Computed values

We ran ωB97M-V/SMD//B3LYP-D4 on the intermediate in the aqueous oxidation of the Si-Ge bond of Si(GeH3)3-GeH3 (a cluster model of SiGe) by H2O2 (3 further explicit waters, etchant at 1 mol/L, multistep oxidation; at this point: adduct) and found that its Si-Ge Wiberg bond order (bond to the leaving group) is 0.75, its partial charge on the central Si from IAO population analysis is 0.29 e, its net atomic charge of the leaving Ge from IAO population analysis is 0.01 e and its Wiberg bond index of the newly formed Si–O bond is 0.31.
When the second intermediate state on the reaction path for Si–Ge bond rupture by HF in water-solvated SiH(GeH$_3$)F-GeH$_3$ (cluster model for SiGe) (3 further explicit waters, etchant at 1 mol/L, associative path; at this point: with the bond broken and a new group on the center) is calculated with ωB97M-V/SMD//B3LYP-D4, the Si-Ge Wiberg bond order (bond to the leaving group) is 0.03, the partial charge on the central Si from IAO population analysis is 1.35 e and the net atomic charge of the leaving Ge from IAO population analysis is -0.29 e.
We ran ωB97M-V/SMD//B3LYP-D4 on the first intermediate in the aqueous cleavage of the Si-Ge bond of Si(GeH3)2F-GeH3 (a cluster model of SiGe) by F⁻ (3 further explicit waters, etchant at 1 mol/L, associative path; at this point: adduct) and found that its Si-Ge Wiberg bond order (bond to the leaving group) is 0.95, its partial charge on the central Si from IAO population analysis is 0.74 e and its net atomic charge of the leaving Ge from IAO population analysis is 0.20 e.
When the first transition state encountered when liquid water cleaves the Si-Ge bond of SiH(GeH$_3$)F-GeH$_3$ (a cluster representing SiGe) (3 further explicit waters, in pure water, associative path; at this point: Si-O forms and 2 H transfers) is calculated with ωB97M-V/SMD//B3LYP-D4, the Si-Ge Wiberg bond order (bond to the leaving group) is 0.93, the partial charge on the central Si from IAO population analysis is 0.86 e, the net atomic charge of the leaving Ge from IAO population analysis is 0.15 e and the Si-O WBO (bond being formed) is 0.44.
We ran ωB97M-V/SMD//B3LYP-D4 on the intermediate in the aqueous oxidation of the Si-Ge bond of SiH2F-GeH3 (a cluster model of SiGe) by HO2⁻ (3 further explicit waters, etchant at 1 mol/L, multistep oxidation; at this point: adduct) and found that its Si-Ge Wiberg bond order (bond to the leaving group) is 0.89, its partial charge on the central Si from IAO population analysis is 0.98 e, its net atomic charge of the leaving Ge from IAO population analysis is 0.13 e and its Wiberg bond index of the newly formed Si–O bond is 0.47.
When the first intermediate species in the splitting of the Si–Ge linkage of Si(SiH$_3$)$_2$(OH)–GeH$_3$ (a molecular cluster model of SiGe) by HF attack in water (3 further explicit waters, etchant at 1 mol/L, associative path; at this point: adduct) is calculated with ωB97M-V/SMD//B3LYP-D4, the Si-Ge Wiberg bond order (bond to the leaving group) is 0.69, the partial charge on the central Si from IAO population analysis is 0.83 e, the net atomic charge of the leaving Ge from IAO population analysis is -0.06 e and the Wiberg bond index of the newly formed Si–F bond is 0.38.
We ran ωB97M-V/SMD//B3LYP-D4 on the first intermediate in the aqueous cleavage of the Si-Ge bond of Si(GeH3)(OH)2-GeH3 (a cluster model of SiGe) by HF (3 further explicit waters, etchant at 1 mol/L, associative path; at this point: adduct) and found that its Si-Ge Wiberg bond order (bond to the leaving group) is 0.89, its partial charge on the central Si from IAO population analysis is 1.23 e, its net atomic charge of the leaving Ge from IAO population analysis is 0.13 e and its Wiberg bond index of the newly formed Si–F bond is 0.42.
When the first intermediate in the aqueous cleavage of the Si-Ge bond of Si(OSiH3)3-GeH3 (a cluster model of SiGe under its native oxide) by F⁻ (3 further explicit waters, etchant at 1 mol/L, associative path; at this point: adduct) is calculated with ωB97M-V/SMD//B3LYP-D4, the Si-Ge Wiberg bond order (bond to the leaving group) is 0.85, the partial charge on the central Si from IAO population analysis is 1.57 e, the net atomic charge of the leaving Ge from IAO population analysis is 0.12 e and the Wiberg bond index of the newly formed Si–F bond is 0.45.
We ran ωB97M-V/SMD//B3LYP-D4 on the intermediate in the aqueous oxidation of the Si-Ge bond of SiH(SiH3)2-GeH3 (a cluster model of SiGe) by HO2⁻ (3 further explicit waters, etchant at 1 mol/L, multistep oxidation; at this point: adduct) and found that its Si-Ge Wiberg bond order (bond to the leaving group) is 0.59, its partial charge on the central Si from IAO population analysis is 0.44 e, its net atomic charge of the leaving Ge from IAO population analysis is -0.09 e and its Wiberg bond index of the newly formed Si–O bond is 0.43.
When the transition state in the aqueous oxidation of the Si-Ge bond of SiH2(GeH3)-GeH3 (a cluster model of SiGe) by H2O2 with H3O⁺ (3 further explicit waters, etchant at 1 mol/L, its parts already together, one-step oxidation; at this point: Si-O forms, Ge-O forms, Si-Ge breaks, O-O breaks and 2 H transfers) is calculated with ωB97M-V/SMD//B3LYP-D4, the Si-Ge Wiberg bond order (bond to the leaving group) is 0.82, the partial charge on the central Si from IAO population analysis is 0.56 e, the net atomic charge of the leaving Ge from IAO population analysis is 0.19 e and the Si-O WBO (bond being formed) is 0.37.
When the 1st TS for Si-Ge cleavage with OH⁻(aq) as the etching species and the Si(OH)$_3$-GeH$_3$ cluster standing in for SiGe (3 further explicit waters, etchant at 1 mol/L, associative path; at this point: Si-O forms and H transfer) is calculated with ωB97M-V/SMD//B3LYP-D4, the Si-Ge Wiberg bond order (bond to the leaving group) is 0.88, the partial charge on the central Si from IAO population analysis is 1.56 e, the net atomic charge of the leaving Ge from IAO population analysis is 0.13 e and the Si-O WBO (bond being formed) is 0.17.
When the first transition state in the aqueous cleavage of the Si-Ge bond of Si(GeH3)(OH)2-GeH3 (a cluster model of SiGe) by water (3 further explicit waters, in pure water, associative path; at this point: Si-O forms and H transfer) is calculated with ωB97M-V/SMD//B3LYP-D4, the Si-Ge Wiberg bond order (bond to the leaving group) is 0.68, the partial charge on the central Si from IAO population analysis is 1.30 e, the net atomic charge of the leaving Ge from IAO population analysis is -0.07 e and the Si-O WBO (bond being formed) is 0.47.
We ran ωB97M-V/SMD//B3LYP-D4 on the third transition state in the aqueous oxidation of the Si-Ge bond of Si(GeH3)2(OH)-GeH3 (a cluster model of SiGe) by H2O2 (3 further explicit waters, etchant at 1 mol/L, multistep oxidation; at this point: Ge-O forms, Si-Ge breaks, O-O breaks and 3 H transfers) and found that its Si-Ge Wiberg bond order (bond to the leaving group) is 0.65, its partial charge on the central Si from IAO population analysis is 0.81 e and its net atomic charge of the leaving Ge from IAO population analysis is 0.12 e.
When the first intermediate in the aqueous oxidation of the Si-Ge bond of Si(SiH3)2(OH)-GeH3 (a cluster model of SiGe) by H2O2 (3 further explicit waters, etchant at 1 mol/L, multistep oxidation; at this point: adduct) is calculated with ωB97M-V/SMD//B3LYP-D4, the Si-Ge Wiberg bond order (bond to the leaving group) is 0.72, the partial charge on the central Si from IAO population analysis is 0.73 e and the net atomic charge of the leaving Ge from IAO population analysis is -0.02 e.
When the 1st TS for Si-Ge cleavage with HF$_2$⁻(aq) as the etching species and the SiH(GeH$_3$)(OH)-GeH$_3$ cluster standing in for SiGe (3 further explicit waters, etchant at 1 mol/L, associative path; at this point: Si-F forms) is calculated with ωB97M-V/SMD//B3LYP-D4, the Si-Ge Wiberg bond order (bond to the leaving group) is 0.91, the partial charge on the central Si from IAO population analysis is 0.90 e, the net atomic charge of the leaving Ge from IAO population analysis is 0.15 e and the Si-F WBO (bond being formed) is 0.21.
When the second reaction intermediate of Si-Ge bond breaking in the wet etching of SiGe by aqueous OH⁻ (cluster model SiF$_3$-GeH$_3$) (3 further explicit waters, etchant at 1 mol/L, associative path; at this point: adduct) is calculated with ωB97M-V/SMD//B3LYP-D4, the Si-Ge Wiberg bond order (bond to the leaving group) is 0.86, the partial charge on the central Si from IAO population analysis is 1.68 e, the net atomic charge of the leaving Ge from IAO population analysis is 0.09 e and the Wiberg bond index of the newly formed Si–O bond is 0.69.
When the 1st TS for Si-Ge cleavage with OH⁻(aq) as the etching species and the SiH(GeH$_3$)(OH)-GeH$_3$ cluster standing in for SiGe (3 further explicit waters, etchant at 1 mol/L, associative path; at this point: Si-O forms and H transfer) is calculated with ωB97M-V/SMD//B3LYP-D4, the Si-Ge Wiberg bond order (bond to the leaving group) is 0.94, the partial charge on the central Si from IAO population analysis is 0.79 e, the net atomic charge of the leaving Ge from IAO population analysis is 0.18 e and the Si-O WBO (bond being formed) is 0.12.
We ran ωB97M-V/SMD//B3LYP-D4 on Si(SiH$_3$)$_2$(OH)-GeH$_3$ in an aqueous medium (reactant state, dash marks the bond to be attacked) and found that its Si-Ge Wiberg bond order (bond to the leaving group) is 0.94, its partial charge on the central Si from IAO population analysis is 0.56 e, its net atomic charge of the leaving Ge from IAO population analysis is 0.20 e, its ε$_{HOMO}$ is -9.168 eV and its energy of the lowest unoccupied molecular orbital (which may be diffuse) is 0.744 eV.
We ran ωB97M-V/SMD//B3LYP-D4 on the first intermediate in the aqueous cleavage of the Si-Ge bond of SiH2(GeH3)-GeH3 (a cluster model of SiGe) by water (helped by ethylenediamine) (3 further explicit waters, etchant at 1 mol/L, associative path; at this point: adduct) and found that its Si-Ge Wiberg bond order (bond to the leaving group) is 0.49, its partial charge on the central Si from IAO population analysis is 0.70 e, its net atomic charge of the leaving Ge from IAO population analysis is -0.18 e and its Wiberg bond index of the newly formed Si–O bond is 0.50.
When the first transition state in the aqueous oxidation of the Si-Ge bond of Si(GeH3)(OH)2-GeH3 (a cluster model of SiGe) by H2O2 with NH3 (3 further explicit waters, etchant at 1 mol/L, its parts already together, multistep oxidation; at this point: Si-O forms and H transfer) is calculated with ωB97M-V/SMD//B3LYP-D4, the Si-Ge Wiberg bond order (bond to the leaving group) is 0.92, the partial charge on the central Si from IAO population analysis is 1.13 e, the net atomic charge of the leaving Ge from IAO population analysis is 0.16 e and the Si-O WBO (bond being formed) is 0.07.
When the intermediate in the aqueous oxidation of the Si-Ge bond of SiH(GeH3)(SiH3)-GeH3 (a cluster model of SiGe) by H2O2 (3 further explicit waters, etchant at 1 mol/L, multistep oxidation; at this point: adduct) is calculated with ωB97M-V/SMD//B3LYP-D4, the Si-Ge Wiberg bond order (bond to the leaving group) is 0.93, the partial charge on the central Si from IAO population analysis is 0.38 e, the net atomic charge of the leaving Ge from IAO population analysis is 0.19 e and the Wiberg bond index of the newly formed Si–O bond is 0.33.
We ran ωB97M-V/SMD//B3LYP-D4 on the first intermediate in the aqueous cleavage of the Si-Ge bond of Si(OSiH3)2(GeH3)-GeH3 (a cluster model of SiGe under its native oxide) by OH⁻ (3 further explicit waters, etchant at 1 mol/L, associative path; at this point: adduct) and found that its Si-Ge Wiberg bond order (bond to the leaving group) is 0.65, its partial charge on the central Si from IAO population analysis is 1.32 e and its net atomic charge of the leaving Ge from IAO population analysis is -0.06 e.
We ran ωB97M-V/SMD//B3LYP-D4 on the intermediate minimum along the reaction coordinate for Si–Ge scission by HF in the water-solvated SiGe model cluster SiH$_3$-GeH$_3$ (3 further explicit waters, etchant at 1 mol/L, associative path; at this point: adduct) and found that its Si-Ge Wiberg bond order (bond to the leaving group) is 0.78, its partial charge on the central Si from IAO population analysis is 0.71 e, its net atomic charge of the leaving Ge from IAO population analysis is 0.02 e and its Wiberg bond index of the newly formed Si–F bond is 0.31.
When the second intermediate in the aqueous cleavage of the Si-Ge bond of SiH2(GeH3)-GeH3 (a cluster model of SiGe) by HF2⁻ (3 further explicit waters, etchant at 1 mol/L, associative path; at this point: with the bond broken and a new group on the center) is calculated with ωB97M-V/SMD//B3LYP-D4, the Si-Ge Wiberg bond order (bond to the leaving group) is 0.05, the partial charge on the central Si from IAO population analysis is 0.90 e, the net atomic charge of the leaving Ge from IAO population analysis is -0.35 e and the Wiberg bond index of the newly formed Si–F bond is 0.56.
When the second transition state in the aqueous cleavage of the Si-Ge bond of Si(GeH3)2(OH)-GeH3 (a cluster model of SiGe) by HF (3 further explicit waters, etchant at 1 mol/L, associative path; at this point: Si-Ge breaks) is calculated with ωB97M-V/SMD//B3LYP-D4, the Si-Ge Wiberg bond order (bond to the leaving group) is 0.10, the partial charge on the central Si from IAO population analysis is 1.15 e and the net atomic charge of the leaving Ge from IAO population analysis is -0.37 e.
When the first intermediate species in the splitting of the Si–Ge linkage of SiHF$_2$–GeH$_3$ (a molecular cluster model of SiGe) by HF attack in water (3 further explicit waters, etchant at 1 mol/L, associative path; at this point: adduct) is calculated with ωB97M-V/SMD//B3LYP-D4, the Si-Ge Wiberg bond order (bond to the leaving group) is 0.91, the partial charge on the central Si from IAO population analysis is 1.39 e and the net atomic charge of the leaving Ge from IAO population analysis is 0.12 e.
When the first intermediate in the aqueous cleavage of the Si-Ge bond of Si(OSiH3)2(GeH3)-GeH3 (a cluster model of SiGe under its native oxide) by HF2⁻ (3 further explicit waters, etchant at 1 mol/L, associative path; at this point: adduct) is calculated with ωB97M-V/SMD//B3LYP-D4, the Si-Ge Wiberg bond order (bond to the leaving group) is 0.89, the partial charge on the central Si from IAO population analysis is 1.19 e, the net atomic charge of the leaving Ge from IAO population analysis is 0.14 e and the Wiberg bond index of the newly formed Si–F bond is 0.37.
We ran ωB97M-V/SMD//B3LYP-D4 on the first transition state in the aqueous oxidation of the Si-Ge bond of Si(GeH3)(OH)2-GeH3 (a cluster model of SiGe) by HOCl (3 further explicit waters, etchant at 1 mol/L, multistep oxidation; at this point: Si-O forms and H transfer) and found that its Si-Ge Wiberg bond order (bond to the leaving group) is 0.89, its partial charge on the central Si from IAO population analysis is 1.15 e, its net atomic charge of the leaving Ge from IAO population analysis is 0.15 e and its Si-O WBO (bond being formed) is 0.25.
When Si(GeH$_3$)F$_2$-GeH$_3$ in an aqueous medium (reactant state, dash marks the bond to be attacked) is calculated with ωB97M-V/SMD//B3LYP-D4, the Si-Ge Wiberg bond order (bond to the leaving group) is 0.94, the partial charge on the central Si from IAO population analysis is 1.23 e, the net atomic charge of the leaving Ge from IAO population analysis is 0.19 e, the ε$_{HOMO}$ is -9.366 eV and the energy of the lowest unoccupied molecular orbital (which may be diffuse) is 1.004 eV.
We ran ωB97M-V/SMD//B3LYP-D4 on the first transition state in the aqueous cleavage of the Si-Ge bond of Si(OSiH3)2(GeH3)-GeH3 (a cluster model of SiGe under its native oxide) by OH⁻ (3 further explicit waters, etchant at 1 mol/L, associative path; at this point: Si-O forms and H transfer) and found that its Si-Ge Wiberg bond order (bond to the leaving group) is 0.92, its partial charge on the central Si from IAO population analysis is 1.13 e, its net atomic charge of the leaving Ge from IAO population analysis is 0.19 e and its Si-O WBO (bond being formed) is 0.08.
We ran ωB97M-V/SMD//B3LYP-D4 on the first transition state (TS1) along the pathway by which HF breaks the Si–Ge bond of SiH$_2$(GeH$_3$)-GeH$_3$ (a cluster representing SiGe) in water (3 further explicit waters, etchant at 1 mol/L, associative path; at this point: Si-F forms and 2 H transfers) and found that its Si-Ge Wiberg bond order (bond to the leaving group) is 0.79, its partial charge on the central Si from IAO population analysis is 0.57 e, its net atomic charge of the leaving Ge from IAO population analysis is 0.03 e and its Si-F WBO (bond being formed) is 0.27.
When the second transition state for hydrolysis of the Si–Ge bond in the SiGe cluster model SiH(GeH$_3$)$_2$-GeH$_3$ in water (3 further explicit waters, in pure water, associative path; at this point: Si-Ge breaks) is calculated with ωB97M-V/SMD//B3LYP-D4, the Si-Ge Wiberg bond order (bond to the leaving group) is 0.24, the partial charge on the central Si from IAO population analysis is 0.66 e and the net atomic charge of the leaving Ge from IAO population analysis is -0.33 e.